Within GFN1-xTB (tight binding), Sn2Ge5Si (P3m1) (-2.4% biaxial strain in the (0001) plane) is found to have an average volume per atom of 25.2 Å3/atom. Within GGA-PBEsol, PtPd2NiSi4 (Pm) (+0.75% biaxial strain in the (001) plane) is found to have a d_max from Si to its first coordination shell of 2.867 angstrom and an out-of-plane strain ε⊥ for the (001) orientation of -0.790 %. Ti2HfMoC4 (C2/m) (+2.4% uniaxial strain parallel to [010]) was studied in rSCAN, where its density of states within about 0.2 eV of the Fermi energy equals 0.313 states/eV per atom. Within TPSS, Nb4CN3 (Pmm2) (under +1.12% shear between [100] and [001]) is found to have a density of states within about 0.4 eV of the Fermi energy of 0.316 states/eV per atom, a ΔE vs. the undeformed cell of 0.896 meV atom⁻¹ and a shear stress τ of 2.311 GPa.